Simulation summary

| formula | case | theory | remark | isotropic ¹⁹⁹Hg hyperfine coupling a [MHz] | axial ¹⁹⁹Hg hyperfine coupling b (A∥ = a + 2b) [MHz] |
|---|---|---|---|---|---|
| rutile (TiO₂) | mercury dopant on a titanium site (Hg_{Ti}), charge -1, spin 1/2, about Ci symmetry, nucleus: Hg with 6 O at 2.11 to 2.31 Å, part of the defect and with the most spin | DFT-HSE06 | this charge is never the stable one; the isotropic part lacks core polarization | -1482 | -135 |